Task: estimate the PBEsol result for zincblende MgTe (uniaxial strain ∥ [110]: +1.2%).
Answer: energy relative to the unstrained cell 0.427 meV/atom and uniaxial stress, positive in tension 0.388 GPa

Q: What does PET-OMat-S (machine-learned potential) give for Sc₂Co₃Ga (R-3m) (uniaxial strain ∥ [1-100]: -0.5%)?
A: The energy relative to the unstrained cell is 0.163 meV/atom and the uniaxial stress, positive in tension is -0.711 GPa.

Task: estimate the PET-OMat-S (machine-learned potential) result for Cd₅STe₄ (I-4) ([001]–[110] shear strain: +3.38%).
Answer: energy relative to the unstrained cell 2.379 meV/atom and shear stress 0.663 GPa

Task: estimate the PBEsol result for CuAu-ordered CuInS₂ (P-4m2) ((001) biaxial strain, ε = +0.5%).
Answer: energy relative to the unstrained cell 0.242 meV/atom and mean in-plane stress, positive in tension 0.381 GPa

Task: estimate the MACE-MPA-0 (machine-learned potential) result for Be₂CdZn₂S₅ (R3m) ((11-20) biaxial strain, ε = +3%).
Answer: energy relative to the unstrained cell 14.66 meV/atom and mean in-plane stress, positive in tension 3.986 GPa

Task: estimate the r²SCAN+D3(BJ) result for pyrite-type SiN₂ (uniaxial strain ∥ [110]: +1.5%).
Answer: energy relative to the unstrained cell 4.206 meV/atom and uniaxial stress, positive in tension 12.26 GPa

Q: What does r²SCAN+D3(BJ)-ATM+SOC give for Ba₄Hf₃O₁₀ (I4/mmm) ([100]–[001] shear strain: +0.75%)?
A: The energy relative to the unstrained cell is 0.172 meV/atom and the shear stress is 0.480 GPa.

Q: What does PBEsol give for Cd2SSe (R3m) (+3% biaxial strain in the (0001) plane, other dimensions held)?
A: The energy relative to the unstrained cell is 17.64 meV/atom and the mean in-plane stress, positive in tension is 3.376 GPa.

Task: estimate the PBEsol result for BaNbP₂O₈ (C2/m) (+2.25% strain along the [100] axis, no transverse cell relaxation).
Answer: energy relative to the unstrained cell 1.626 meV/atom and uniaxial stress, positive in tension 1.393 GPa

Task: estimate the r2SCAN result for chalcopyrite CuInTe₂ (-3% strain along the [100] axis, no transverse cell relaxation).
Answer: energy relative to the unstrained cell 5.888 meV/atom and uniaxial stress, positive in tension -2.112 GPa

Task: estimate the PBEsol+D3(BJ) result for GaAlSeS (P3m1) ((0001) plane strained biaxially by -3%, remaining dimensions unchanged).
Answer: energy relative to the unstrained cell 18.77 meV/atom and mean in-plane stress, positive in tension -4.755 GPa

Q: What does PET-OMAD-S+D3(BJ) (machine-learned potential) give for SrMg2N2 (P-3m1) (+2% biaxial strain in the (0001) plane, other dimensions held)?
A: The energy relative to the unstrained cell is 8.577 meV/atom and the mean in-plane stress, positive in tension is 4.769 GPa.

Q: What does PET-OMAD-S (machine-learned potential) give for PdCu₄Sb (F-43m) ([001]–[110] shear strain: +1.12%)?
A: The energy relative to the unstrained cell is 0.182 meV/atom and the shear stress is 0.414 GPa.

Q: What does GFN1-xTB (tight binding) give for SnGe (P3m1) (+0.75% biaxial strain in the (11-20) plane)?
A: The energy relative to the unstrained cell is 0.981 meV/atom and the mean in-plane stress, positive in tension is 0.781 GPa.

Q: What does r2SCAN give for MgBi₄O₈ (P-1) ((001) plane strained biaxially by +2%, remaining dimensions unchanged)?
A: The energy relative to the unstrained cell is 7.993 meV/atom and the mean in-plane stress, positive in tension is 4.018 GPa.

Task: estimate the r2SCAN result for Ag₂BiAsO₆ (C2) (uniaxial strain ∥ [100]: +2.4%).
Answer: energy relative to the unstrained cell 3.251 meV/atom and uniaxial stress, positive in tension 3.239 GPa

Task: estimate the SevenNet-0 (machine-learned potential) result for Heusler NbRu₂Al (uniaxial strain ∥ [001]: +1.6%).
Answer: energy relative to the unstrained cell 1.595 meV/atom and uniaxial stress, positive in tension 2.129 GPa

Task: estimate the GFN1-xTB (tight binding) result for Al₃P₂As (I-4m2) ((001) biaxial strain, ε = +1.5%).
Answer: energy relative to the unstrained cell 2.758 meV/atom and mean in-plane stress, positive in tension 1.338 GPa

Q: What does Stillinger-Weber (force field) give for HgTe (F-43m) ((001) biaxial strain, ε = -1.2%)?
A: The energy relative to the unstrained cell is 1.490 meV/atom and the mean in-plane stress, positive in tension is -0.595 GPa.

Q: What does r2SCAN give for GaBr₂I (P6₃/mmc) ((11-20) biaxial strain, ε = -1.5%)?
A: The energy relative to the unstrained cell is 0.719 meV/atom and the mean in-plane stress, positive in tension is -0.177 GPa.

Task: estimate the MACE-MPA-0 (machine-learned potential) result for Mo2RuRh3Si2 (I4mm) (-0.8% uniaxial strain along [110]).
Answer: energy relative to the unstrained cell 1.007 meV/atom and uniaxial stress, positive in tension -2.976 GPa

Task: estimate the r2SCAN result for tetragonal PbTiO₃ (P4mm) ([100]–[001] shear strain: +2.4%).
Answer: energy relative to the unstrained cell 1.363 meV/atom and shear stress 1.397 GPa

Task: estimate the PET-OMat-S (machine-learned potential) result for Zn₂STe (P3m1) (uniaxial strain ∥ [0001]: +1.5%).
Answer: energy relative to the unstrained cell 1.486 meV/atom and uniaxial stress, positive in tension 1.329 GPa

Task: estimate the r2SCAN result for MgZnSSe (P-4m2) (+3% biaxial strain in the (001) plane).
Answer: energy relative to the unstrained cell 8.036 meV/atom and mean in-plane stress, positive in tension 1.826 GPa

Q: What does r2SCAN give for BaAg₂SiSe₄ (I-42m) ((001) biaxial strain, ε = +1.5%)?
A: The energy relative to the unstrained cell is 2.952 meV/atom and the mean in-plane stress, positive in tension is 1.200 GPa.

Task: estimate the PET-OMat-S+D3(BJ) (machine-learned potential) result for InGa₃N₄ (P-4m2) (uniaxial strain ∥ [100]: +0.75%).
Answer: energy relative to the unstrained cell 0.530 meV/atom and uniaxial stress, positive in tension 1.782 GPa

Q: What does PET-OMAD-S (machine-learned potential) give for Mg₄ZnO₅ (R-3m) ((0001) biaxial strain, ε = -1.6%)?
A: The energy relative to the unstrained cell is 6.160 meV/atom and the mean in-plane stress, positive in tension is -6.645 GPa.

Q: What does TM give for CuPN₂ (I-42d) (+2.4% strain along the [001] axis, no transverse cell relaxation)?
A: The energy relative to the unstrained cell is 5.244 meV/atom and the uniaxial stress, positive in tension is 8.163 GPa.

Q: What does MEAM (force field) give for MoPd4 (R-3m) (-0.75% biaxial strain in the (0001) plane)?
A: The energy relative to the unstrained cell is 1.519 meV/atom and the mean in-plane stress, positive in tension is -2.220 GPa.

Task: estimate the N12 result for Cd₂Zn₃S₂Te₃ (R3m) ((0001) biaxial strain, ε = +1.6%).
Answer: energy relative to the unstrained cell 3.286 meV/atom and mean in-plane stress, positive in tension 1.432 GPa

Task: estimate the vdW-DF-cx result for Tl₂Pb₂S₃ (C2/m) ((001) biaxial strain, ε = -2%).
Answer: energy relative to the unstrained cell 4.817 meV/atom and mean in-plane stress, positive in tension -1.400 GPa

Q: What does optB88-vdW give for KGeO₆I (P312) (uniaxial strain ∥ [1-100]: +1.2%)?
A: The energy relative to the unstrained cell is 0.851 meV/atom and the uniaxial stress, positive in tension is 1.450 GPa.